Simulation summary

Crystal, Symmetry, Case, Theory, Remark, Result
ordered Hf0.5Zr0.5O2, Pc, "F(O)-W(Hf), polar orthorhombic phase, Hf and Zr in alternate (001) planes, charge 0, spin 3/2, on the O site with 2 Hf and 1 Zr at a mean 2.11 Å, about C1 symmetry, nucleus: Zr with 7 O at 2.04 to 2.25 Å, 3.35 Å from the atom with the most spin", r2SCAN on HSE06 geometries, not checked against measurements, e²qQ/h (⁹¹Zr) 15.6 MHz
monoclinic ZrO2, -, "Si(Zr)-Si(Zr), charge -1, spin 1/2, about C1 symmetry, nucleus: Zr with 7 O at 2.08 to 2.46 Å, with the most spin", hybrid DFT (HSE06), not checked against measurements; this charge is never the stable one, e²qQ/h (⁹¹Zr) -32.1 MHz; EFG asymmetry parameter η 0.53